First-principles data

Calculations on Au replacing Hg (Au_Hg) in HgZnS2 in P63mc, no. 186 (sublattice concentration 1/8) with r²SCAN+D3(BJ) (remark: doubtful: the moment doesn't fit the electron count, so bands are partly filled on this k-mesh) yield a total spin moment m_s of the cell of 0.768 μ_B and a largest on-site spin moment of 0.170 μ_B. With r²SCAN, we obtain for In6AsSb5 in Cm, no. 8 a density ρ of 5.572 g cm⁻³, an average nearest-neighbor distance ⟨d_NN⟩ of 2.775 Å, a unit-cell parameter a of 19.93 Å, a lattice parameter b of 4.591 Å, a c-axis length of 9.188 Å and a lattice angle β of the conventional cell of 103.3 degrees.